At the HSE06 level, monoclinic Sr<sub>2</sub>SiS<sub>4</sub> (space group No. 11) shows an electron effective mass of 0.85 electron masses.